First-principles data

Compound & Space group & Method & Permittivity at 633 nm (ε1) & Permittivity at 633 nm (ε2) \\
\hline
orthorhombic La$_6$Au$_5$In intermetallic & Immm, orthorhombic & r²SCAN & -6.5 & 17 \\
Ba4CaNb3O12 & Im-3m & r²SCAN & 3.8 & 0.09 \\
Ag2Sb3Te3Se2 & I4/mmm & r2SCAN+rVV10 & -4.1 & 15 \\
orthorhombic V$_6$FeRu intermetallic & Cmmm, orthorhombic & r²SCAN & -5.3 & 33 \\
monoclinic Li$_8$AuCd$_3$ intermetallic & Cm, monoclinic & r²SCAN & -12 & 3.9 \\
IrBi4 & #166 & r2SCAN+rVV10 & 12 & 21 \\
monoclinic yttrium platinum germanide (YPt$_2$Ge$_3$) & C2/m, monoclinic & r²SCAN & 2.8 & 24 \\
hexagonal YNiPtGa intermetallic & P6$_3$mc, hexagonal & r²SCAN & -5.4 & 14 \\